RPBE on rescaled rev-vdW-DF2 geometries run on single Ga-for-Zr substitution 1.1 Å under the terminating Si plane of ZrSi2(021), axes c < a < b, Ga relaxes off the site (remark: the same calculation in rev-vdW-DF2 missed its lab check on pure metals) finished: formation energy of substitutional Ga at the Zr site relative to GaH3(g) − 3/2 H2(g) and Zr(s) = 1.52 eV
rev-vdW-DF2 run on Cu(110) slab with a single Hf-for-Cu substitution at 2.5 Å depth (remark: this method missed its lab check on pure metals) finished: Hf_Cu defect formation energy with chemical potentials from solid Hf and solid Cu = 0.00 eV, energy change on moving the impurity to this site from an equivalent site 3.7 Å below the surface = -0.29 eV
BEEF-vdW on rescaled rev-vdW-DF2 geometries run on one substitutional germanium atom on the molybdenum sublattice 0.1 Å beneath the Mo/Si-terminated (110) facet of tetragonal-phase MoSi2 (remark: the same calculation in rev-vdW-DF2 missed its lab check on pure metals) finished: Ge_Mo defect formation energy with chemical potentials from solid Ge and solid Mo = 1.69 eV, energy change on moving the impurity to this site from an equivalent site 4.6 Å below the surface = -3.39 eV
BEEF-vdW on rescaled rev-vdW-DF2 geometries run on S substituting for one Si atom at a depth of 4.4 Å in Si-terminated tetragonal WSi2(112) (remark: the same calculation in rev-vdW-DF2 missed its lab check on pure metals) finished: substitution energy of S for Si (S referenced to gas-phase H2S minus H2, Si to solid Si) = 1.27 eV
BEEF-vdW on rescaled rev-vdW-DF2 geometries run on magnesium substituting for a single nickel atom 0.7 Å beneath the nickel-terminated (100) surface of delta-Ni2Si, axes b < a < c, Mg relaxes off the site (remark: the same calculation in rev-vdW-DF2 missed its lab check on pure metals; the clean slab may be magnetic) finished: substitution energy of Mg for Ni relative to solid Mg and ferromagnetic bulk Ni = 0.23 eV
r²SCAN+rVV10 on rescaled rev-vdW-DF2 geometries run on single Ge-for-Mo substitution 4.1 Å under the terminating Si plane of Mo3Si(110) (remark: the same calculation in rev-vdW-DF2 missed its lab check on pure metals) finished: Ge_Mo defect formation energy with chemical potentials from solid Ge and solid Mo = 1.82 eV
RPBE on rescaled rev-vdW-DF2 geometries run on F in place of one Ru atom in the top plane of the Ru(10-10) surface, F relaxes off the site (remark: the same calculation in rev-vdW-DF2 missed its lab check on pure metals) finished: substitution energy of F for Ru (F referenced to gas-phase HF minus ½ H2, Ru to solid Ru) = 0.57 eV, energy change on moving the impurity to this site from an equivalent site 4.6 Å below the surface = -4.07 eV
r²SCAN+rVV10 on rescaled rev-vdW-DF2 geometries run on platinum incorporated at one Si lattice site 1.9 Å beneath the PtSi(011) surface (Si-terminated), axes b < a < c (remark: the same calculation in rev-vdW-DF2 missed its lab check on pure metals) finished: Pt_Si defect formation energy with chemical potentials from solid Pt and solid Si = 1.23 eV, energy change on moving the impurity to this site from an equivalent site 5.1 Å below the surface = 0.05 eV
r²SCAN+rVV10 on rescaled rev-vdW-DF2 geometries run on Mo(110) slab with a single Cl-for-Mo substitution at 2.1 Å depth (remark: the same calculation in rev-vdW-DF2 missed its lab check on pure metals) finished: substitution energy of Cl for Mo (Cl referenced to gas-phase HCl minus ½ H2, Mo to solid Mo) = 4.03 eV, energy change on moving the impurity to this site from an equivalent site 4.4 Å below the surface = 0.04 eV
r²SCAN+rVV10 on rescaled rev-vdW-DF2 geometries run on molybdenum incorporated at one Al lattice site 1.1 Å beneath the Al3Ti(110) surface (Al-terminated) (remark: the same calculation in rev-vdW-DF2 missed its lab check on pure metals) finished: Mo_Al defect formation energy with chemical potentials from solid Mo and solid Al = 0.61 eV, energy change on moving the impurity to this site from an equivalent site 4.0 Å below the surface = -0.23 eV
r²SCAN+rVV10 on rescaled rev-vdW-DF2 geometries run on carbon incorporated at one Si lattice site 3.1 Å beneath the Si-terminated (111) surface of TiSi2 (C54), axes a < b < c, C relaxes off the site (remark: the same calculation in rev-vdW-DF2 missed its lab check on pure metals; the clean surface is partly reconstructed) finished: substitution energy of C for Si (C referenced to gas-phase CH4 minus 2 H2, Si to solid Si) = 3.75 eV, energy change on moving the impurity to this site from an equivalent site 4.4 Å below the surface = -0.27 eV
r²SCAN+rVV10 on rescaled rev-vdW-DF2 geometries run on Br in place of one N atom 4.3 Å below the TiN(100) surface (remark: the same calculation in rev-vdW-DF2 missed its lab check on pure metals) finished: substitution energy (Br taken from gaseous HBr minus ½ H2, N returned to gaseous NH3 minus 3/2 H2) = 6.76 eV
RPBE on rescaled rev-vdW-DF2 geometries run on Rh(111) slab with a single Cl-for-Rh substitution at 2.2 Å depth (remark: the same calculation in rev-vdW-DF2 missed its lab check on pure metals) finished: substitution energy of Cl for Rh (Cl referenced to gas-phase HCl minus ½ H2, Rh to solid Rh) = 3.90 eV, energy change on moving the impurity to this site from an equivalent site 4.3 Å below the surface = -0.07 eV
RPBE on rescaled rev-vdW-DF2 geometries run on single P-for-Ti substitution 0.8 Å under the mixed Si–Ti termination of TiSi(210), axes b < c < a, P relaxes off the site (remark: the same calculation in rev-vdW-DF2 missed its lab check on pure metals) finished: formation energy of substitutional P at the Ti site relative to PH3(g) − 3/2 H2(g) and Ti(s) = 2.60 eV, energy change on moving the impurity to this site from an equivalent site 5.1 Å below the surface = -0.99 eV
rev-vdW-DF2 run on Sb substituting for one Si atom in the outermost atomic layer of Si-terminated IrSi(011), axes b < a < c (remark: this method missed its lab check on pure metals) finished: formation energy of substitutional Sb at the Si site relative to SbH3(g) − 3/2 H2(g) and Si(s) = -1.66 eV
rev-vdW-DF2 run on Cl in place of one Al atom 4.2 Å below the Al/Ru-terminated RuAl(110) surface (remark: this method missed its lab check on pure metals) finished: substitution energy of Cl for Al (Cl referenced to gas-phase HCl minus ½ H2, Al to solid Al) = 4.71 eV
r²SCAN+rVV10 on rescaled rev-vdW-DF2 geometries run on single Zr-for-Al substitution 4.4 Å under the mixed Al–Ir termination of IrAl(110) (remark: the same calculation in rev-vdW-DF2 missed its lab check on pure metals) finished: Zr_Al defect formation energy with chemical potentials from solid Zr and solid Al = 0.86 eV
RPBE on rescaled rev-vdW-DF2 geometries run on F substituting for one Ir atom in the first layer of the Ir(111) surface, F relaxes off the site (remark: the same calculation in rev-vdW-DF2 missed its lab check on pure metals) finished: substitution energy of F for Ir (F referenced to gas-phase HF minus ½ H2, Ir to solid Ir) = 1.80 eV, energy change on moving the impurity to this site from an equivalent site 4.4 Å below the surface = -3.03 eV
BEEF-vdW on rescaled rev-vdW-DF2 geometries run on Hf in place of one Si atom 4.5 Å below the Si-terminated CoSi2(111) surface (remark: the same calculation in rev-vdW-DF2 missed its lab check on pure metals; the thin clean slab is slightly more stable with its upper planes slid) finished: Hf_Si defect formation energy with chemical potentials from solid Hf and solid Si = 0.43 eV, energy change on moving the impurity to this site from an equivalent site 6.1 Å below the surface = -0.02 eV
rev-vdW-DF2 run on single Sn-for-Ta substitution 4.0 Å under the terminating Al plane of Al3Ta(110), Sn relaxes off the site (remark: this method missed its lab check on pure metals) finished: E_sub (Sn replacing Ta, solid α-Sn and solid Ta references) = 2.66 eV
r²SCAN+rVV10 on rescaled rev-vdW-DF2 geometries run on C substituting for one Al atom in the top layer of Al/Sc-terminated Al3Sc(111), C relaxes off the site (remark: the same calculation in rev-vdW-DF2 missed its lab check on pure metals; run without spin, though it may be magnetic) finished: substitution energy of C for Al (C referenced to gas-phase CH4 minus 2 H2, Al to solid Al) = 2.81 eV, energy change on moving the impurity to this site from an equivalent site 4.9 Å below the surface = -0.74 eV
RPBE on rescaled rev-vdW-DF2 geometries run on single Cl-for-Si substitution 3.0 Å under the mixed Co–Si termination of CoSi(100) (remark: the same calculation in rev-vdW-DF2 missed its lab check on pure metals; the clean slab may be magnetic) finished: substitution energy of Cl for Si (Cl referenced to gas-phase HCl minus ½ H2, Si to solid Si) = 5.15 eV
BEEF-vdW on rescaled rev-vdW-DF2 geometries run on B in place of one Al atom 2.1 Å below the Al/Ni-terminated NiAl(110) surface (remark: the same calculation in rev-vdW-DF2 missed its lab check on pure metals) finished: formation energy of substitutional B at the Al site relative to BH3(g) − 3/2 H2(g) and Al(s) = 1.07 eV, energy change on moving the impurity to this site from an equivalent site 4.2 Å below the surface = -0.24 eV
RPBE on rescaled rev-vdW-DF2 geometries run on single P-for-Si substitution 0.3 Å under the mixed Ni–Si termination of NiSi(111), axes b < a < c (remark: the same calculation in rev-vdW-DF2 missed its lab check on pure metals) finished: formation energy of substitutional P at the Si site relative to PH3(g) − 3/2 H2(g) and Si(s) = -0.15 eV, energy change on moving the impurity to this site from an equivalent site 4.9 Å below the surface = -0.48 eV
r2SCAN run on La on Ta's site in amorphous Ru50Ta50, mean over sites (remark: not checked against measurements; a learned potential made the glass; only 2 sites gave a value) finished: substitution energy relative to bulk La and bulk Ta = 2.07 eV
r²SCAN+rVV10 on rescaled rev-vdW-DF2 geometries run on single Ti-for-Al substitution 2.1 Å under the mixed Al–Co termination of CoAl(110) (remark: the same calculation in rev-vdW-DF2 missed its lab check on pure metals; the slab may have a lower magnetic state) finished: Ti_Al defect formation energy with chemical potentials from solid Ti and solid Al = -0.18 eV, energy change on moving the impurity to this site from an equivalent site 4.1 Å below the surface = -0.25 eV
rev-vdW-DF2 run on single Ru-for-Ta substitution 4.2 Å under the terminating Si plane of TaSi2(10-12) (remark: this method missed its lab check on pure metals) finished: Ru_Ta defect formation energy with chemical potentials from solid Ru and solid Ta = 0.72 eV
rev-vdW-DF2 run on W(100) slab with a single In-for-W substitution at 1.5 Å depth (remark: this method missed its lab check on pure metals) finished: formation energy of substitutional In at the W site relative to InH3(g) − 3/2 H2(g) and W(s) = -0.70 eV, energy change on moving the impurity to this site from an equivalent site 4.6 Å below the surface = -0.85 eV
BEEF-vdW on rescaled rev-vdW-DF2 geometries run on O_Si in RhSi(011) (MnP type, Si termination, depth 1.4 Å), axes b < a < c, O relaxes off the site (remark: the same calculation in rev-vdW-DF2 missed its lab check on pure metals) finished: substitution energy of O for Si (O referenced to gas-phase H2O minus H2, Si to solid Si) = 2.62 eV, energy change on moving the impurity to this site from an equivalent site 4.2 Å below the surface = -1.10 eV
RPBE on rescaled rev-vdW-DF2 geometries run on single Cu impurity on a subsurface Ni site 3.4 Å deep in ferromagnetic Ni(100) (remark: the same calculation in rev-vdW-DF2 missed its lab check on pure metals) finished: substitution energy of Cu for Ni relative to solid Cu and ferromagnetic bulk Ni = 0.18 eV, energy change on moving the impurity to this site from an equivalent site 5.2 Å below the surface = 0.02 eV
rev-vdW-DF2 run on F_Al in γ-TiAl(110) (Al termination, depth 2.7 Å), indices of the four-atom cell, F relaxes off the site (remark: this method missed its lab check on pure metals) finished: substitution energy of F for Al (F referenced to gas-phase HF minus ½ H2, Al to solid Al) = 1.48 eV, energy change on moving the impurity to this site from an equivalent site 5.5 Å below the surface = -0.09 eV
rev-vdW-DF2 run on S in place of one Ni atom 0.7 Å below the Si-terminated NiSi2(111) surface, S relaxes off the site (remark: this method missed its lab check on pure metals) finished: substitution energy E_sub with μ_S = E(H2S) − E(H2) in the gas phase and μ_Ni from FM bulk Ni = 0.72 eV, energy change on moving the impurity to this site from an equivalent site 3.8 Å below the surface = -2.92 eV